Simulation summary

According to HSE06 hybrid DFT, Nb-site Sn (Sn_Nb) (site 2 of 2) in rhombohedral Nb2WTi2C5 [R3m] (1 in 8) (remark: doubtful: the cells may differ in a second way, such as a distortion that only some of them made, so their differences needn't come from the stated change) has a density of states N(E) averaged over approximately EF ± 0.4 eV of 0.234 states/eV per atom.